Q: What does DFT-r2SCAN give for CdPtLi₄Ge₂ in R3m?
A: The E-modulus is 86 GPa.

Task: estimate the r²SCAN+rVV10 result for RbNiO2 in C2/m.
Answer: E-modulus 44 GPa

Q: What does r²SCAN+rVV10 give for Mg₅Pb₂Se₇ in R-3m?
A: The E-modulus is 96 GPa.

Task: estimate the DFT-r2SCAN result for Os₂EuGe₂ in I4/mmm.
Answer: E-modulus 160 GPa

Task: estimate the DFT-PBE result for Sn₂Nb₃Ta₃ in R-3.
Answer: E-modulus 57 GPa